DFT results

Formula & System & Theory & Remark & Result \\
\hline
H at an interstitial site in amorphous In-Ga-Zn oxide (In:Ga:Zn = 2:3:1 at. ratio) & 174-atom sample no. 2 & HSE06 (relaxed in HSE06) + transition-state theory with r2SCAN prefactors & a learned potential made the glass; the activation energy is too high, to judge by measurements & defect diffusivity at 100 °C in charge state +1, as log10(D in cm²/s) -21.7; defect diffusivity at 200 °C in charge state +1, as log10(D in cm²/s) -17.4 \\
oxygen vacancy (V_O) in low-density amorphous InGaZnO$_4$ (ρ = 5.24 g/cm³) & 168-atom sample no. 3 & r2SCAN + transition-state theory & a learned potential made the glass; not checked against measurements; corrected for the glass's own relaxation & log10 of the effective defect diffusivity in cm²/s at 100 °C, Fermi level at the conduction band minimum, including trapping at charge 0 -19.5; log10 of the effective defect diffusivity in cm²/s at 200 °C, Fermi level at the conduction band minimum, including trapping at charge 0 -15.4; log10 of the effective defect diffusivity in cm²/s at 300 °C, Fermi level at the conduction band minimum, including trapping at charge 0 -12.8; log10 of the effective defect diffusivity in cm²/s at 400 °C, Fermi level at the conduction band minimum, including trapping at charge 0 -10.9 \\
interstitial H in amorphous In-Ga oxide (In:Ga = 1:2) & 180-atom sample no. 8 & r2SCAN + transition-state theory & a learned potential made the glass; the activation energy is too high, to judge by measurements & defect diffusivity at 100 °C in charge state +1, as log10(D in cm²/s) -21.2; defect diffusivity at 200 °C in charge state +1, as log10(D in cm²/s) -16.9; defect diffusivity at 300 °C in charge state +1, as log10(D in cm²/s) -14.2; defect diffusivity at 400 °C in charge state +1, as log10(D in cm²/s) -12.2 \\
interstitial H in amorphous In-Zn oxide (In:Zn = 1:5) & 150-atom sample no. 6 & r2SCAN + transition-state theory & a learned potential made the glass; the activation energy is too high, to judge by measurements & defect diffusivity at 100 °C in charge state +1, as log10(D in cm²/s) -13.7; defect diffusivity at 200 °C in charge state +1, as log10(D in cm²/s) -11.3; defect diffusivity at 300 °C in charge state +1, as log10(D in cm²/s) -9.7; defect diffusivity at 400 °C in charge state +1, as log10(D in cm²/s) -8.5 \\
H at an interstitial site in amorphous In-Ga-Zn oxide (In:Ga:Zn = 4:1:1 at. ratio) & 174-atom sample no. 3 & DD-PBE0 + transition-state theory with r2SCAN prefactors & a learned potential made the glass; the activation energy is too high, to judge by measurements & defect diffusivity at 100 °C in charge state +1, as log10(D in cm²/s) -17.5; defect diffusivity at 200 °C in charge state +1, as log10(D in cm²/s) -14.4; defect diffusivity at 300 °C in charge state +1, as log10(D in cm²/s) -12.3; defect diffusivity at 400 °C in charge state +1, as log10(D in cm²/s) -10.7 \\
H at an interstitial site in a-Ga$_2$O$_3$ & 180-atom sample no. 8 & HSE06 (relaxed in HSE06) + transition-state theory with r2SCAN prefactors & a learned potential made the glass; the activation energy is too high, to judge by measurements & defect diffusivity at 100 °C in charge state +1, as log10(D in cm²/s) -17.8; defect diffusivity at 200 °C in charge state +1, as log10(D in cm²/s) -14.3; defect diffusivity at 300 °C in charge state +1, as log10(D in cm²/s) -12.1; defect diffusivity at 400 °C in charge state +1, as log10(D in cm²/s) -10.7 \\
hydrogen interstitial (H_i) in amorphous In-Hf oxide with In:Hf = 5:1 & 155-atom sample no. 5 & HISS + transition-state theory with r2SCAN prefactors & a learned potential made the glass; the activation energy is too high, to judge by measurements on In-Ga-Zn oxides & defect diffusivity at 100 °C in charge state +1, as log10(D in cm²/s) -17.3; defect diffusivity at 200 °C in charge state +1, as log10(D in cm²/s) -13.8; defect diffusivity at 300 °C in charge state +1, as log10(D in cm²/s) -11.6; defect diffusivity at 400 °C in charge state +1, as log10(D in cm²/s) -10.0 \\
oxygen vacancy in amorphous mixed Ga–Zn oxide, metal ratio Ga:Zn = 2:1 & 168-atom sample no. 7 & HISS + transition-state theory with r2SCAN prefactors & a learned potential made the glass; not checked against measurements; corrected for the glass's own relaxation & log10 of the effective defect diffusivity in cm²/s at 100 °C, Fermi level at the conduction band minimum, including trapping at charge 0 -36.3; log10 of the effective defect diffusivity in cm²/s at 200 °C, Fermi level at the conduction band minimum, including trapping at charge 0 -29.0; log10 of the effective defect diffusivity in cm²/s at 300 °C, Fermi level at the conduction band minimum, including trapping at charge 0 -24.2; log10 of the effective defect diffusivity in cm²/s at 400 °C, Fermi level at the conduction band minimum, including trapping at charge 0 -20.8 \\